compound, system, method, remark, result
normal Si-O bond near the interface of a-SiO2 on a-InGaZnO4, "0.1 Å into the amorphous InGaZnO4 from interface 2, total charge 0, reaction: Si-O + HF → Si-F + H-O", r2SCAN+rVV10 + transition-state theory with a kT/h prefactor, one path at one site in one model; may include a change elsewhere in the stack; not checked against measurements, log10 of the zero-point-energy-corrected forward reaction frequency in Hz (s⁻¹) at 125 °C -5.5; log10 of the zero-point-energy-corrected forward reaction frequency in Hz (s⁻¹) at 400 °C 2.2; zero-point-corrected log10 of the reverse reaction rate in s⁻¹ at 125 °C -2.2; zero-point-corrected log10 of the reverse reaction rate in s⁻¹ at 400 °C 4.2
Si-centred dangling bond with C₃ back-bonds near the nitrogen-incorporated SiO2/4H-SiC polar-face interfaces, "0.7 Å into the 4H-SiC from interface 1, the Si face, (0001), of 4H-SiC against nitrided SiO2, total charge 0, reaction: Si• + H2O → Si-OH + H", r2SCAN+rVV10 + transition-state theory with a kT/h prefactor, one path at one site in one model; the bonds that change differ from those named; not checked against measurements, log10 of the zero-point-energy-corrected forward reaction frequency in Hz (s⁻¹) at 125 °C 5.9; log10 of the zero-point-energy-corrected forward reaction frequency in Hz (s⁻¹) at 400 °C 9.0; zero-point-corrected log10 of the reverse reaction rate in s⁻¹ at 125 °C 2.6; zero-point-corrected log10 of the reverse reaction rate in s⁻¹ at 400 °C 7.1
a Si dangling bond (backed by three O) near the interface of SiO2 on Si(111), "4.8 Å into the amorphous SiO2 from interface 2, total charge 0, reaction: Si• + H2 → Si-H + H", HISS + transition-state theory with a kT/h prefactor, one path at one site in one model; the same calculation in HSE06 missed its lab check, log10 of the zero-point-energy-corrected forward reaction frequency in Hz (s⁻¹) at 125 °C 9.8; log10 of the zero-point-energy-corrected forward reaction frequency in Hz (s⁻¹) at 400 °C 11.3; zero-point-corrected log10 of the reverse reaction rate in s⁻¹ at 125 °C 9.4; zero-point-corrected log10 of the reverse reaction rate in s⁻¹ at 400 °C 11.1
O vacancy near the amorphous-Al2O3/bixbyite-In2O3(001) interface, "1.9 Å into the amorphous Al2O3 from interface 2, total charge +1, reaction: H in the O vacancy → the vacancy + H on a nearby anion", HSE06 + transition-state theory with a kT/h prefactor, one path at one site in one model; not checked against measurements, log10 of the zero-point-energy-corrected forward reaction frequency in Hz (s⁻¹) at 125 °C -13.6; log10 of the zero-point-energy-corrected forward reaction frequency in Hz (s⁻¹) at 400 °C -2.6